DFT results

[PBE0-D3(BJ)//ωB97X-D3(BJ)] gas-phase electron-impact dissociative ionization BF(OH)2 + e⁻ → F⁺ + B(OH)2 + 2e⁻ (remark: not checked against measurements): thermochemical threshold energy at 0 K = 24.46 eV
[B2GP-PLYP-D3(BJ)//ωB97X-D3(BJ)] dissociative electron ionisation of an isolated Ru(CO)2 molecule into Ru(CO)⁺, neutral CO and 2 outgoing electrons (remark: not checked against measurements): thermochemical threshold energy at 0 K = 9.77 eV
[r2SCAN-D4//ωB97X-D3(BJ)] gas-phase ion-pair formation e⁻ + Sc(MeCp)3 → Sc(MeCp)2⁺ + MeCp⁻ + e⁻ (remark: not checked against measurements): thermochemical threshold energy at 0 K = 6.35 eV
[ωB97M-V//ωB97X-D3(BJ)] dissociative attachment process e + AsO2F → O⁻ + AsOF in the gas phase (remark: not checked against measurements): thermochemical threshold energy at 0 K = 1.01 eV
[PBE0-D3(BJ)//ωB97X-D3(BJ)] the gas-phase dissociative electron attachment e⁻ + SiFClBrI → SiFBrI + Cl⁻ (remark: not checked against measurements): thermochemical threshold energy at 0 K = 0.97 eV
[r2SCAN-D4//ωB97X-D3(BJ)] dissociative electron ionisation of isolated TaF5(CO) (products: TaF5, CO⁺, 2 e⁻) (remark: not checked against measurements): thermochemical threshold energy at 0 K = 14.24 eV
[B2GP-PLYP-D3(BJ)//ωB97X-D3(BJ)] gas-phase dissociative ionization e⁻ + EtPO3H2 → CH3CH2PO2OH + H⁺ + 2 e⁻, parent molecule: ethylphosphonic acid (remark: not checked against measurements): thermochemical threshold energy at 0 K = 18.36 eV
[ωB97M-V//ωB97X-D3(BJ)] gas-phase ion-pair formation e⁻ + Zn(NHMe)2 → Zn(NHMe)⁻ + NHMe⁺ (rearranged) + e⁻ (remark: not checked against measurements): thermochemical threshold energy at 0 K = 7.94 eV
[PBE0-D3(BJ)//ωB97X-D3(BJ)] gas-phase dissociative electron attachment e⁻ + Rh(acac)(C2H4)2 → Rh(C2H4)2⁻ + acac, acac: acetylacetonato (remark: not checked against measurements): thermochemical threshold energy at 0 K = 2.63 eV
[PBE0-D3(BJ)//ωB97X-D3(BJ)] the gas-phase dissociative electron attachment e⁻ + Fe(CO)3(NH3) → Fe(CO)3⁻ + NH3 (remark: not checked against measurements; a ground state's spin is unsure): thermochemical threshold energy at 0 K = -0.34 eV
[B2GP-PLYP-D3(BJ)//ωB97X-D3(BJ)] gas-phase dissociative electron attachment e⁻ + InMe2(acac) → InMe(acac)⁻ + CH3, acac: acetylacetonato (remark: not checked against measurements): thermochemical threshold energy at 0 K = 1.21 eV
[PBE0-D3(BJ)//ωB97X-D3(BJ)] gas-phase electron-impact dissociative ionization MnOF2 + e⁻ → F⁺ + MnOF + 2e⁻ (remark: not checked against measurements; the double hybrid and the other functionals disagree): thermochemical threshold energy at 0 K = 21.43 eV